Computed values

Calculations on a (110) slab of B1 AlN (thickness t = 8.6 Å) with DFT (PBE) yield an electron affinity of 3.49 eV. When AlN (wurtzite, P63mc) is measured, the electron affinity is 1.9 eV (298 K).